Within r2SCAN+rVV10//rev-vdW-DF2, AlI2/NiAl(110) with mixed Al/Ni termination (remark: the same calculation in rev-vdW-DF2 missed its lab check; some starts fell apart, so it may be short-lived) is found to have an E_form (ref. Al(s), HI(g), H2(g)) of -3.66 eV. The reaction MoCl5 → MoCl4* + Cl* at a full inhibitor layer of (dimethylamino)trimethylsilane (bound by SiMe3(NMe2) + H* → SiC3H9* + C2H7N; 2.7 per nm²) on native oxide of tungsten, modeled as amorphous WO3 with 4.1 OH per nm² (surface cell area 1.46 nm², p = 10 Pa) was studied in transition-state theory on HSE06-D3(BJ)//r2SCAN+rVV10 (remark: not checked against measurements; a higher saddle may lie on the way; a surface atom is drawn up, over an unknown barrier; an unconfirmed saddle; one patch of a glass that a learned potential made; with estimated vibrations), where its decadic logarithm of the reverse reaction rate constant, k in s⁻¹, at 400 °C equals 4.4. Within CCSD(T)//PBE0-D3(BJ), the gas-phase reaction Ag(Me-amd) + H2O → Ag(OH) + HMe-amd (Me-amd: N,N'-dimethylacetamidinato) (remark: not checked against measurements) is found to have a reaction enthalpy at 298 K of 57.2 kJ/mol. Within r2SCAN with HSE06 band edges + a polaron self-interaction correction, a lanthanum substitutional on indium in ordered In0.125Al0.875N (Cm, No. 8) (ordered phase of the alloy) (remark: such peaks were too low in GaN) is found to have an Eem (radiative e⁻ capture, initial charge +1) of 2.82 eV.